Computed values

| Formula | System | Method | Shortest Rh-Rh bond length at the adsorbate/surface interface [Å] | d_min(C–Rh), adsorbate C to surface Rh [Å] | d_min(H–Rh), adsorbate H to surface Rh [Å] | d_min(O–Rh), adsorbate O to surface Rh [Å] | Longest intra-adsorbate Rh-C bond length [Å] | Maximum C-C bond length within the adsorbate [Å] |
|---|---|---|---|---|---|---|---|---|
| Rh(C2H4)2(acac) adsorbed on Rh(100) | acac: acetylacetonate | rev-vdW-DF2 | 2.85 | 2.14 | 1.83 | 2.04 | 2.19 | 1.51 |